Calculated properties

Q: What does r2SCAN+rVV10 give for a neutral N atom on C's site in H-covered (000-1) face of 4H-SiC (in-plane supercell area 0.98 nm²)?
A: The mean length of the N atom's bonds to the host (in the third atomic layer) is 1.91 Å, the mean length of the N atom's bonds to the host (in the fifth atomic layer) is 1.92 Å and the mean length of the N atom's bonds to the host (in the top atomic layer, without that site's H) is 1.78 Å.

Task: estimate the r2SCAN+rVV10 result for GaAs(110) slab, initially bare, with Cl surface coverage of 4.4 atoms per square nanometre (1.35 nm² slab cell) (remark: a rebuilt layer, which a real surface needn't reach).
Answer: mean Bader charge before the modification (surface Ga bonded to 1 Cl of the added atoms) 0.70 e, mean Bader charge after the modification (surface Ga bonded to 1 Cl of the added atoms) 1.01 e, mean length of the intact back bonds to As before the modification (surface Ga bonded to 1 Cl of the added atoms) 2.438 Å and mean length of the intact back bonds to As after the modification (surface Ga bonded to 1 Cl of the added atoms) 2.472 Å

Q: What does HSE06 on r2SCAN geometries give for an O atom (bonded to 3 In; 3.25 Å from the defect) at an O vacancy holding one H (charge -1; as H on metal; the missing O was bonded to 4 In; nearest metals Ga at 1.7 Å, In at 1.7 Å, In at 1.8 Å, In at 3.2 Å and Zn at 3.6 Å) in In-Ga-Zn oxide (amorphous, 4:1:1 metal atomic ratio) (remark: such values missed their lab check; a learned potential made the glass; it may ionize in a larger cell; metals trap two of the electrons, and in HSE06 such forms are almost never as stable as charge +1)?
A: The quadrupole coupling C_Q of ¹⁷O is 5.35 MHz.

Q: What does HSE06 on r2SCAN geometries give for an O atom (bonded to 1 Ga and 2 Zn; 3.09 Å from the defect) at interstitial H (charge -1; as H on metal; nearest metals In at 1.8 Å, Zn at 1.9 Å, In at 2.7 Å, Zn at 2.8 Å and Zn at 3.6 Å) in amorphous In-Ga-Zn oxide (In:Ga:Zn = 5:1:3) (remark: such values missed their lab check; a learned potential made the glass; usually not the lowest form at this charge)?
A: The quadrupole coupling C_Q of ¹⁷O is 5.03 MHz.

Task: estimate the r2SCAN+rVV10 result for the etch step (*O)SiF3 + CH2F2(g) → *OCH2F + SiF4(g) (CH2F2 breaking the last Si-O back bond; once the site has reacted with 2 HF) on (101)-oriented α-cristobalite SiO2 with 4.9 single surface silanol groups per square nanometer (A_cell = 1.63 nm²).
Answer: length of the new O-C bond in the product 1.39 Å

Q: What does LAK ΔSCF on r2SCAN geometries give for an O atom (bonded to 3 Hf at 2.00 to 2.13 Å; 2.4 Å from the defect's centre; 4.1 Å into the amorphous HfO2 from the electrode's outer plane) at interstitial O (2.2 Å into the amorphous HfO2 from the electrode's outer plane) in a stack of amorphous HfO2 between TaN(001) electrodes with 4.8 more O per nm² (remark: atoms' shifts narrowly missed their lab check; one small model of the interface; the stack has a lower, rebuilt form; the shift's zero is unsure by a few tenths of an eV)?
A: The core-level O 1s binding-energy shift (relative to the mean line 3 to 5.5 Å from the metal in the amorphous HfO2 without the defect) is 0.11 eV.

Q: What does detailed balance with unit sticking on rev-vdW-DF2 give for Al(iPr-amd)(C2H5)2 on the Al/Co-terminated CoAl(110) surface (iPr-amd: N,N'-diisopropylacetamidinate) (remark: this method missed its lab check on binding energies; some starts fell apart, so it may be short-lived)?
A: The log10 of the desorption rate constant in s⁻¹ (200 °C) is 6.3, the log10 of the desorption rate constant in s⁻¹ (300 °C) is 8.9 and the log10 of the desorption rate constant in s⁻¹ (400 °C) is 10.7.

Q: What does PBE0-D3(BJ) on r2SCAN+rVV10 geometries give for the reaction P-O + H2O → P-OH + H-O of one molecule with one P-O bond in phosphosilicate glass (PSG) with P:Si = 1:8 (Si32P4O74 model) (minimum from a search over such bonds) (remark: the same calculation in r2SCAN+rVV10 missed its lab check on reaction energies; the glass is a bond-switching model)?
A: The reaction energy (from the free gas and the empty glass, negative if favourable) is -0.76 eV.

Q: What does PBE0-D3(BJ)//ωB97X-D3(BJ) give for the gas-phase dissociative electron attachment e⁻ + SnMe2(iPr) → SnMe(iPr)⁻ + CH3 (remark: not checked against measurements)?
A: The thermochemical threshold energy at 0 K is 0.84 eV.

Task: estimate the RPBE-D3//r2SCAN+rVV10 result for SiHCl3 adsorbed on amorphous InGaZnO4 with 6.9 OH per nm² (coverage 0.86 per nm², intact) (remark: not checked against measurements; one small patch, and a learned potential made the glass; the surface is metastable, as it has a lower form; at best metastable, as a reacted form is lower in r2SCAN+rVV10; a bond of the surface opens).
Answer: adsorption energy (negative if bound) -0.88 eV

Task: estimate the DFT-r2SCAN result for N_i–H_i in m-hafnium dioxide (spin-polarized, total moment 1 μB at charge state +1 and 0 μB at charge state 0, not the lowest-energy structure but a metastable one at charge state +1) (remark: one charge is never the lowest (negative U); the host also self-traps holes; from an extrapolated curve; such barriers missed their lab check, and real ones can be far lower).
Answer: classical capture barrier from the configuration-coordinate curves (hole capture at charge 0) 0.05 eV and Marcus capture barrier (hole capture at charge 0) 0.08 eV

Q: What does HSE06 ΔSCF on r2SCAN geometries give for O_C–Al_C in cubic diamond (carbon) (charge -1, atom: O with 2 C at 1.40 Å and 1 Al at 1.67 Å, part of the defect) (remark: such values missed their lab check)?
A: The core-level O 1s binding-energy shift (relative to interstitial O at charge 0) is 0.47 eV.